Simulation summary

TlInN2 [Cm], +4.5% shear strain between [001] and [010] by PBEsol → ΔE vs. the undeformed cell 4.579 meV atom⁻¹, τ 2.021 GPa